Ca₂Ir₃As (space group R-3m) by r²SCAN+rVV10 => ΔHf -0.6 eV per atom
CaIrRhO₆ (space group P312) by PBEsol => ΔHf -1.3 eV per atom
Mo₃Cu (space group Cmmm) by LDA => ΔHf 0.1 eV per atom
Y₂CuPd (space group Fm-3m) by PBEsol => ΔHf -0.5 eV per atom
BeSiB (space group F-43m) by PBEsol => ΔHf 0.3 eV per atom
ZrIr₂Li (space group P4/mmm) by LDA => ΔHf -0.6 eV per atom
CrGaV₂O₈ (space group C2/m) by rVV10 (remark: doubtful: it includes the strain energy of another functional's geometry) => ΔHf -2.3 eV per atom
Ti₅Te (space group C2/m) by r²SCAN+SOC (remark: doubtful: it includes the strain energy of another functional's geometry) => ΔHf -0.2 eV per atom
Zn₃Ge (space group Pm-3m) by vdW-DF3-opt2 => ΔHf 0.1 eV per atom
Hf₂PdCu (space group P4/mmm) by LAK (remark: doubtful: it includes the strain energy of another functional's geometry) => ΔHf -0.3 eV per atom
ZrGe (space group Pnma) by HSE06 (remark: doubtful: it includes the strain energy of another functional's geometry) => ΔHf -0.9 eV per atom
La₃YNi₄ (space group Cm) by MACE-MPA-0 (machine-learned potential) => ΔHf -0.4 eV per atom